Simulation summary

compound, symmetry, case, theory, remark, result, measured
In4 P1 Sb3, Cm, uniaxial [001] strain of +2%, SevenNet-l3i5 (machine-learned potential), -, volume 34 Å³/atom, -
Au1 In1 S2, R-3m, uniaxial [0001] strain of -1%, DFT (r2SCAN), -, lattice constant a 3.903 Å; lattice constant c 21.69 Å; density 6.546 g/cm³; mean distance to the nearest neighbour 2.358 Å; shortest distance from In to its first shell of neighbours 2.624 Å; longest distance from In to its first shell of neighbours 2.624 Å, -
Si1 Sn1, P63mc, biaxially strained by +1% in the (0001) plane, r²SCANh, -, theoretical band gap 0.9 eV, -
Ge1 Sn1, P3m1, biaxially strained by +1.5% in the (11-20) plane, AM05, without LO-TO splitting, highest zone-center phonon 244 cm-1, -
Ag2MgGeTe4, I-4, -, DFT (r2SCAN), -, elastic constant C13 36.54 GPa; elastic constant C33 52.68 GPa; elastic constant C44 19.10 GPa; Poisson's ratio (Hill average) 0.351; longitudinal speed of sound in a polycrystal 3.358 km/s; transverse speed of sound in a polycrystal 1.611 km/s, -
Sc6Al2CN, Fm-3m, -2.4% uniaxial strain along [111], DFT-PBEsol, -, resistivity from phonons at 300 K (in the basal plane) 21.75 μΩ cm; resistivity from phonons at 300 K (along c) 21.79 μΩ cm; electron-phonon coupling constant λ 0.107; electrons' mean free path at 300 K 14.28 nm, -
SiGeSe4O12, P-1, -, SevenNet-l3i5 (machine-learned potential), -, formation energy -1.2 eV/atom, -
rhombohedral lanthanum iron oxide, R-3c, -, DFT (r2SCAN), -, density of states within about 0.4 eV of the Fermi level 0.187 states/eV per atom; spin polarisation near the Fermi level -29.71 %; largest spin moment on one atom 4.043 μB, LaFeO3 (Pnma): ordered moment = 4.6 μB (for Fe)
Mn1 Rb1 Se2, I-4m2, -, DFT-PBEsol, without LO-TO splitting, highest zone-center phonon 254 cm-1, -
Au6 In1, C2/m, -, optB86b-vdW, doubtful: it includes the strain energy of another functional's geometry, formation energy -0.1 eV/atom, -
Ag4 Ca1 Sr5 Zn2, C2/m, under an applied pressure of 8 GPa, SevenNet-0 (machine-learned potential), -, lowest optical phonon at the zone centre (negative if imaginary) 20.44 cm⁻¹, -
B1 Mg1 Na1 O3, P-1, -, DFT (r2SCAN), -, hole mass (harmonic mean over directions) 4.098 m_e, -
LiPtH, P4/mmm, -, DFT-PBEsol, without LO-TO splitting, highest zone-center phonon 963 cm-1, -
Ga2 Ir3 Sr1, P6/mmm, -, DFT (r2SCAN), doubtful, density of states within about 0.2 eV of the Fermi level 0.467 states/eV per atom, -
Ca2Zn2SeTe3, Cm, -, DFT (r2SCAN), without LO-TO splitting, highest zone-center phonon 231 cm-1, -
S3 Se1 V2, Pm, -, r²SCAN+rVV10, -, formation energy -1.1 eV/atom, -